First-principles data

PBEsol run on Pr2CN2O2 (space group P-3m1, No. 164) (remark: doubtful: the cell may not be fully relaxed) finished: volume = 15.0 Å³/atom